Calculated properties

Q: What does rev-vdW-DF2 give for the elementary step Ni(PF3)3* → Ni(PF3)2* + PF3* on NiSi(111) with mixed Ni/Si termination (remark: an earlier saddle may be higher)?
A: The TS Ni···P distance (bond cleavage) is 3.79 angstrom, the absolute value of the transition-state imaginary frequency, frozen slab is 23 cm-1, the net charge on the adsorbate at the saddle point (Bader partitioning) is -0.22 e and the ZPE difference between transition state and initial state is -0.01 eV.

Task: estimate the rev-vdW-DF2 result for the elementary step Ni(PF3)3* → Ni(PF3)2* + PF3* on NiAl(110) with mixed Al/Ni termination (remark: an earlier saddle may be higher).
Answer: TS Ni···P distance (bond cleavage) 3.38 angstrom, absolute value of the transition-state imaginary frequency, frozen slab 24 cm-1, net charge on the adsorbate at the saddle point (Bader partitioning) -0.75 e and ZPE difference between transition state and initial state -0.01 eV